Simulation summary

compound & space group & case & theory & remark & result \\
\hline
ordered Sn$_{0.1}$Ge$_{0.9}$ & I-4m2, No. 119 & neutral V$_{Ge}$ (site 5 of 5), 30-atom cell & r²SCAN-L & - & density of states within about 0.4 eV of the Fermi level 0.198 states/eV per atom \\
Ti$_{4}$Nb$_{3}$C$_{3}$N$_{4}$ & I4mm, No. 107 & P$_{N}$ (next to 1 Nb and 5 Ti), 25% P & PBEsol & doubtful: the average over energy may be far from the value at the Fermi level itself, and can even change the other way & density of states within about 0.4 eV of the Fermi level 0.410 states/eV per atom \\
ordered Sn$_{0.4}$Ge$_{0.6}$ & C2/m, No. 12 & Si$_{Ge}$ (site 2 of 3), 1 in 18 & AM05 & - & density of states within about 0.4 eV of the Fermi level 0.125 states/eV per atom \\
Ta$_{2}$InSe$_{2}$S$_{2}$ & Cm, No. 8 & - & HSE06 & - & density of states within about 0.4 eV of the Fermi level 0.306 states/eV per atom \\
Au6CuInSn8 & P-3m1 & - & optB88-vdW & doubtful & density of states within about 0.4 eV of the Fermi level 0.357 states/eV per atom \\
HfTi$_{5}$NbN$_{7}$ & Imm2, No. 44 & - & WC & - & density of states within about 0.4 eV of the Fermi level 0.417 states/eV per atom \\
Zr$_{4}$RhCu$_{3}$ & R-3m, No. 166 & neutral V$_{Cu}$ (next to 6 Cu and 8 Zr), 32-atom cell & PBEsol & - & density of states within about 0.4 eV of the Fermi level 0.906 states/eV per atom \\
BaPtCu & P-6m2, No. 187 & neutral V$_{Cu}$, 24-atom cell & HSE06 & - & density of states within about 0.4 eV of the Fermi level 0.297 states/eV per atom \\
UFe₈Al₄ & I4/mmm & - & BEEF-vdW & doubtful & density of states within about 0.4 eV of the Fermi level 1.036 states/eV per atom; spin polarisation near the Fermi level -22.80 %; largest spin moment on one atom 2.135 μB \\
ordered ZrMo$_{0.25}$W$_{0.75}$Si & C2/m, No. 12 & - & PBEsol & - & density of states within about 0.4 eV of the Fermi level 0.504 states/eV per atom \\
Ta$_{10}$Ga$_{6}$C & P-31m, No. 162 & neutral O$_{i}$, 34-atom cell & r²SCAN & - & density of states within about 0.4 eV of the Fermi level 0.317 states/eV per atom \\
Nb$_{2}$IrCo$_{3}$ & P6$_{3}$/mmc, No. 194 & - & r²SCAN & doubtful: a missing or small moment may come from starting with too little spin, or none & density of states within about 0.4 eV of the Fermi level 1.243 states/eV per atom \\